We ran rVV10 on the neutral S vacancy (V(S)) (site 2 of 4) in AgPS₄ (No. 2) (calculated in a cell of 36 atoms) (remark: doubtful: the moment doesn't fit the electron count, so bands are partly filled on this k-mesh) and found that its computed widest gap near the Fermi level is 0.611 eV and its computed gap between filled and empty levels is 0.000 eV.

When cubic boron nitride is calculated with SCAN, the computed widest gap near the Fermi level is 4.965 eV and the computed gap between filled and empty levels is 4.965 eV. In experiments on it, the band gap is 6.17 eV (cubic, single crystal, indirect, derived from free exciton emission, cathodoluminescence).